Task: estimate the r2SCAN meta-GGA result for the Y-Pt-Zn compound Y₂PtZn₂ [C2/m].
Answer: theoretical electronic band gap Eg with SOC included 0.00 eV

Task: estimate the r2SCAN meta-GGA result for cesium bismuth zinc fluoride (CsBiZnF₆) [P3̄1c].
Answer: formation energy relative to the convex hull 67 meV atom⁻¹, crystal binding energy relative to isolated atoms 3.73 eV/atom, density 4.61 g/cc and formation energy E_f calculated with spin–orbit coupling (SOC) -2.589 eV/atom

Q: What does r2SCAN meta-GGA give for YAu2 [I4/mmm]?
A: The shear modulus μ is 39.4 GPa, the elastic modulus is 105 GPa, the lateral contraction ratio ν is 0.34, the density is 12.8 g/cc, the bulk modulus B is 106 GPa and the universal anisotropy is 0.88.

Q: What does r2SCAN meta-GGA give for the Y-Zn-Sn compound Y₂Zn₃Sn₃ [Pmmm]?
A: The average volume per atom is 21.8 Å³ per atom.

Task: estimate the r2SCAN meta-GGA result for the Ca-Rh-Ir-Sn compound Ca₂RhIr₃Sn₄ [P4̄m2].
Answer: orbital-resolved DOS at EF for Ca 3d (eV⁻¹ per Ca atom) 0.32, orbital-resolved DOS at EF for Rh 4d (eV⁻¹ per Rh atom) 0.35, orbital-resolved DOS at EF for Ir 5d (eV⁻¹ per Ir atom) 0.48, orbital-resolved DOS at EF for Sn 5s (eV⁻¹ per Sn atom) 0.045 and orbital-resolved DOS at EF for Sn 5p (eV⁻¹ per Sn atom) 0.37

Task: estimate the r2SCAN meta-GGA result for the Sr-Pt-Zn compound SrPt₂Zn₂ [I4/mmm] (remark: metallic, and in good metals electrons carry most of the heat).
Answer: B/G ratio 3.58, P-wave velocity VP 3.66 km s⁻¹, speed of sound (transverse waves) 1.65 km s⁻¹, Debye-averaged speed of sound 1.86 km s⁻¹, θ_Debye 205 K and minimum lattice thermal conductivity 0.53 W/(m·K)

Q: What does r2SCAN meta-GGA give for CuGeIrS₄ [Imma]?
A: The bulk elastic modulus is 108 GPa.

Q: What does r2SCAN meta-GGA give for magnesium cadmium oxide (MgCd₃O₄) [Cmmm]?
A: The C11 is 233 GPa, the C12 is 120 GPa, the C13 is 106 GPa, the C22 is 225 GPa, the C23 is 107 GPa and the C33 is 235 GPa.

Task: estimate the r2SCAN+U+rVV10 result for rubidium iron palladium chloride (RbFe₂PdCl₈) [C2/m].
Answer: 4p-projected electron count per Rb site in the occupied bands 6.0, occupied Rb 4p band center relative to the valence band maximum -10.37 eV, 3d-projected electron count per Fe site in the occupied bands 5.9, occupied Fe 3d band center relative to the valence band maximum -6.66 eV, 4d-projected electron count per Pd site in the occupied bands 9.0 and occupied Pd 4d band center relative to the valence band maximum -1.44 eV

Task: estimate the r2SCAN meta-GGA result for lanthanum palladium platinum silicide (LaPdPt₂Si₂) [P3̄m1].
Answer: shear modulus μ 51.1 GPa, elastic modulus 137 GPa, lateral contraction ratio ν 0.34, density 10.6 g/cc, bulk modulus B 144 GPa and universal anisotropy 1.3

Q: What does r2SCAN meta-GGA give for HgGeF6 [R-3]?
A: The mean Bader effective charge QB of Hg is 1.45 e, the mean Bader effective charge QB of Ge is 2.81 e and the mean Bader effective charge QB of F is -0.71 e.

Q: What does r2SCAN+rVV10 give for Ag₂InGeSe₄ [Pmn2₁]?
A: The electric field gradient Vzz at Ag is 2.06 ×10²¹ V/m², the asymmetry parameter η of the Ag EFG tensor is 0.85, the electric field gradient Vzz at In is 2.75 ×10²¹ V/m², the asymmetry parameter η of the In EFG tensor is 0.08, the absolute value of the nuclear quadrupole coupling constant of indium is 51.4 MHz and the highest In NQR frequency is 8.56 MHz.

Q: What does r2SCAN+U give for cesium molybdenum fluoride (CsMoF₆) [Immm]?
A: The E_VBM − E_VBM(opposite spin) is 2.99 eV.

Q: What does r2SCAN shifted to the HSE06 gap give for YTeF [P4/nmm]?
A: The long-wavelength limit of the optical refractive index n∞ is 2.60, the high-frequency dielectric constant ε∞ is 6.76, the optical constant n at 589 nm is 2.88, the long-wavelength refractive-index anisotropy is 0.479, the birefringence at 589 nm is 0.665 and the E_onset (direct absorption, α = 1/μm) is 1.73 eV.

Q: What does r2SCAN+U+rVV10 give for double perovskite cesium sodium iron chloride?
A: The effective mass of electrons is 19.00 mₑ.

Q: What does r2SCAN+rVV10 give for Ta₄BTe₈ [Pbam]?
A: The electronic density of states N(EF) with SO coupling is 0.26 per eV per atom.

Task: estimate the r2SCAN+rVV10 result for C₁₄H₁₁NO₂ [P1̄].
Answer: theoretical E_gap 2.77 eV

Task: estimate the r2SCAN+rVV10 result for rubidium thallium copper oxide (RbTl₂CuO₂) [Pnnm].
Answer: valence-band separation Ev1 − Ev2 0.00 eV

Task: estimate the r2SCAN meta-GGA result for the Ta-Co-Rh compound Ta₂CoRh [P4/mmm].
Answer: average volume per atom 15.0 Å³ per atom

Task: estimate the r2SCAN+rVV10 result for cesium strontium lead antimonide (Cs₂SrPbSb₂) [Ibam].
Answer: absolute value of the nuclear quadrupole coupling constant of antimony 233 MHz and highest Sb NQR frequency 62.1 MHz

Task: estimate the r2SCAN meta-GGA result for potassium cadmium oxide (K₂CdO₂) [Pbcn].
Answer: mean Bader effective charge QB of K 0.80 e, mean Bader effective charge QB of Cd 1.04 e and mean Bader effective charge QB of O -1.32 e

Task: estimate the r2SCAN meta-GGA result for scandium niobium germanide (Sc₂Nb₃Ge₃) [Amm2].
Answer: mean Bader effective charge QB of Sc 1.44 e, mean Bader effective charge QB of Nb 0.60 e and mean Bader effective charge QB of Ge -1.57 e

Q: What does r2SCAN meta-GGA give for MnSn2 [Fddd]?
A: The orbital-resolved DOS at EF for Mn 3d (eV⁻¹ per Mn atom) is 0.68, the orbital-resolved DOS at EF for Sn 5s (eV⁻¹ per Sn atom) is 0.039 and the orbital-resolved DOS at EF for Sn 5p (eV⁻¹ per Sn atom) is 0.29.

Q: What does r2SCAN meta-GGA give for the Sr-Cu-Al compound SrCu₆Al₆ [Immm] (remark: metallic, and in good metals electrons carry most of the heat)?
A: The B/G ratio is 1.42, the P-wave velocity VP is 6.12 km s⁻¹, the speed of sound (transverse waves) is 3.69 km s⁻¹, the Debye-averaged speed of sound is 4.08 km s⁻¹, the θ_Debye is 494 K and the minimum lattice thermal conductivity is 1.2 W/(m·K).